Simulation summary

When a neutral O interstitial in Hf4GePN2 (P-6m2) (32-atom simulation cell) is calculated with WC, the DOS near EF (about ±0.4 eV) is 0.310 states/eV per atom.

When the (10-10) surface plane of Y3NiIn3Sn2 (P-62m) (d_slab = 19.5 Å) is calculated with SevenNet-0 (machine-learned potential), the surface energy per unit area is 0.75 J/m².

We ran optB88-vdW on Mo substituting for vanadium in L12 VCo3 (1-in-8 replacement) and found that its DOS near EF (about ±0.4 eV) is 0.975 states/eV per atom.

When Ba2Ti3Se8 (C2/m) is calculated with r2SCAN meta-GGA (remark: doubtful), the electron effective mass m* is 0.89 mₑ.

When a neutral vacancy on the Se sublattice (4-fold site) in Cr3Se4 (P-1) (28-site supercell, μ_Cr at the Cr-rich limit) is calculated with DFT (PBEsol), the formation enthalpy is 1.81 eV.

When Hf2Zr4FeSn2 (Amm2) is calculated with r2SCAN+rVV10, the DOS near EF (about ±0.4 eV) is 0.888 states/eV per atom and the formation energy referenced to the P-62m phases of Zr6FeSn2 and Hf6FeSn2 is 24.64 meV/atom.

We ran r2SCAN meta-GGA on WSnS2Te2 (Cm) and found that its computed band gap is 0.00 eV.

When Zn substituting for Si (4-fold site) in IrNiSi4 (R-3m) (1-in-16 replacement) is calculated with HSE06 hybrid DFT, the DOS near EF (about ±0.4 eV) is 0.211 states/eV per atom.

When the (110) surface plane of ZrCu2Ga (Fm-3m) (d_slab = 8.7 Å) is calculated with r2SCAN+SOC, the work function Φ is 4.51 eV.

When Y3PSb2 (I4/mmm) is calculated with WC, the DOS near EF (about ±0.2 eV) is 0.137 states/eV per atom.

When the (110) surface of KPbF2Br (Cmcm) (10.8 Å film) is calculated with SCAN+rVV10 (remark: doubtful: it includes the strain energy of another functional's geometry), the surface energy per unit area is 0.35 J/m².

We ran optB88-vdW on Lu substituting for Sc in Sc2NO (R-3m) (1-in-26 replacement) (remark: doubtful: it includes the strain energy of another functional's geometry) and found that its substitution energy E_sub is 0.57 eV.

We ran DFT (PBEsol) on the (110) surface of SnPtO4 (I41md) (6.9 Å film) and found that its E_vac − E_CBM is 6.41 eV.

We ran HISS on I substituting for Te (site 4 of 4) in NbWMo2Te8 (P-6m2) (1-in-32 replacement) (remark: doubtful: the cells may differ in a second way, such as a distortion that only some of them made, so their differences needn't come from the stated change) and found that its DOS near EF (about ±0.4 eV) is 0.214 states/eV per atom.

We ran vdW-DF2 on a neutral Sr vacancy in SrAu2AgZn2 (P-3m1) (36-atom cell, from the pure elements) (remark: doubtful: it includes the strain energy of another functional's geometry) and found that its formation enthalpy is 2.47 eV.

When Sb substituting for Ga in V2GaC MAX phase (1-in-8 replacement) is calculated with r2SCAN meta-GGA, the unit cell dimension a is 2.941 Å, the c-axis length is 12.76 Å, the average distance from the impurity site to the 12 nearest atoms is 2.832 Å and the per-atom volume change ΔV/V0 is 1.434 %.